Rh2NiInC (No. 123), neutral nickel-site vacancy, supercell size: 30 atoms | TM | density of states within about 0.4 eV of the Fermi level 0.496 states/eV per atom
TiNb2Ru3 (No. 123) | DFT-HSE06 | density of states within about 0.4 eV of the Fermi level 0.726 states/eV per atom
Pd6Sb2P (No. 157) | DFT-PBEsol | density of states within about 0.4 eV of the Fermi level 0.544 states/eV per atom
SrIn5 (No. 191), neutral strontium-on-indium antisite (14-fold site), supercell size: 36 atoms | r²SCAN+rVV10 (remark: doubtful) | density of states within about 0.4 eV of the Fermi level 0.508 states/eV per atom
Pd5Ag4Zn (No. 123) | MS-PBEl | density of states within about 0.4 eV of the Fermi level 0.508 states/eV per atom
Ti3Pt2PdZn2Al (No. 38), neutral platinum-site vacancy, supercell size: 27 atoms | BEEF-vdW | density of states within about 0.4 eV of the Fermi level 0.796 states/eV per atom
Pt4S4Se3Te (No. 6), bismuth at the sulfur position (site 3 of 4), 1 in every 8 substituted | mBEEF | density of states within about 0.4 eV of the Fermi level 0.239 states/eV per atom
Y3Au2Al3 (P-62m), Pt substituting for Au, 25% Pt | DFT (LDA) | density of states within about 0.4 eV of the Fermi level 0.682 states/eV per atom
Sc3Cu4Ge4 (No. 12), manganese at the scandium position (6-fold site), 1 in every 9 substituted | DFT-HSE06 | density of states within about 0.4 eV of the Fermi level 0.196 states/eV per atom | spin polarisation near the Fermi level 5.88 % | net spin moment of the cell 4.061 μB | largest spin moment on one atom 4.470 μB
Ti8CN4 (P-4m2), Nb substituting for Ti (site 4 of 4), 1 in 16 | vdW-DF-C09 | density of states within about 0.4 eV of the Fermi level 0.542 states/eV per atom
Pd9ZnBi2 (No. 123), cadmium at the palladium position (site 4 of 4), x_Cd = 11.1% | DFT-r2SCAN | density of states within about 0.4 eV of the Fermi level 0.452 states/eV per atom
Au5Ag (No. 123), neutral gold-site vacancy (site 2 of 3), supercell size: 24 atoms | DFT-r2SCAN | density of states within about 0.4 eV of the Fermi level 0.289 states/eV per atom
Ta13W3 (No. 38), neutral tungsten-site vacancy (next to 7 Ta and 1 W), supercell size: 32 atoms | DFT-PBEsol | density of states within about 0.4 eV of the Fermi level 1.118 states/eV per atom
hexagonal Sb2Te, indium at the antimony position (site 2 of 3), 1 in every 24 substituted | r²SCAN+rVV10 | density of states within about 0.4 eV of the Fermi level 0.171 states/eV per atom
HfZr5N3 (No. 65) | DFT-HSE06 | density of states within about 0.4 eV of the Fermi level 0.349 states/eV per atom
VNi2Al (No. 123), palladium at the nickel position, 1 in every 16 substituted | HISS (remark: doubtful: the cells may differ in a second way, such as a distortion that only some of them made, so their differences needn't come from the stated change) | density of states within about 0.4 eV of the Fermi level 0.439 states/eV per atom
SrCaN4 (C2) | optB88-vdW | density of states within about 0.4 eV of the Fermi level 0.451 states/eV per atom
D88 Zr5Si3, molybdenum at the zirconium position (8-fold site), 1 in every 20 substituted | r²SCAN+SOC | density of states within about 0.4 eV of the Fermi level 0.502 states/eV per atom
TaW4Ir5 (P4/mmm), neutral Ta vacancy, 40-atom cell | DFT-r2SCAN | density of states within about 0.4 eV of the Fermi level 0.543 states/eV per atom
HfZr2TiN4 (No. 99), niobium at the zirconium position (site 1 of 2), 1 in every 8 substituted | DFT-r2SCAN | density of states within about 0.4 eV of the Fermi level 0.357 states/eV per atom
Ir2ZnGa (No. 225) | DFT-HSE06 (remark: doubtful) | density of states within about 0.4 eV of the Fermi level 0.219 states/eV per atom
Ti2ZnN MAX phase, gold at the titanium position, x_Au = 6.25% | SOGGA | density of states within about 0.4 eV of the Fermi level 0.531 states/eV per atom
TaNb11 (P2/m) | SOGGA11 | density of states within about 0.4 eV of the Fermi level 1.438 states/eV per atom
VRuFePt (No. 47), neutral iron-on-ruthenium antisite, supercell size: 32 atoms | DFT-PBEsol (remark: doubtful) | density of states within about 0.4 eV of the Fermi level 0.891 states/eV per atom | spin polarisation near the Fermi level -22.40 % | net spin moment of the cell 12.49 μB | largest spin moment on one atom 1.913 μB
V3Mo5N8 (No. 164), chlorine at the nitrogen position (next to 3 Mo and 3 V), 1 in every 16 substituted | DFT-PBEsol | density of states within about 0.4 eV of the Fermi level 0.469 states/eV per atom
L12 PtNi3 (Pm-3m), Ca substituting for Pt, 1 in 8 | DFT-r2SCAN | density of states within about 0.4 eV of the Fermi level 1.034 states/eV per atom | spin polarisation near the Fermi level -67.11 % | net spin moment of the cell 19.65 μB | largest spin moment on one atom 0.786 μB
Li8Rh4AlGa3 (No. 215) | DFT-r2SCAN | density of states within about 0.4 eV of the Fermi level 0.289 states/eV per atom | energy of mixing from Li2RhGa and Li2RhAl in the F-43m structure -0.867 meV/atom
Mg7Sb (P-6m2), In substituting for Mg (site 2 of 3), 1 in 42 | AM05 | density of states within about 0.4 eV of the Fermi level 0.409 states/eV per atom
ScZr2Fe (No. 62) | DFT-PBEsol | density of states within about 0.4 eV of the Fermi level 1.097 states/eV per atom | shear modulus (Hill average) 26.88 GPa | Young's modulus (Hill average) 74.09 GPa | Poisson's ratio (Hill average) 0.378
BaIrRhO6 (No. 149), neutral native oxygen interstitial, supercell size: 27 atoms | TM | density of states within about 0.4 eV of the Fermi level 0.601 states/eV per atom
Sc2Se (No. 194) | r²SCAN+rVV10 | density of states within about 0.4 eV of the Fermi level 1.269 states/eV per atom
SnGe3 (No. 160), neutral germanium-site vacancy (site 4 of 6), supercell size: 32 atoms | DFT (LDA) | density of states within about 0.4 eV of the Fermi level 0.186 states/eV per atom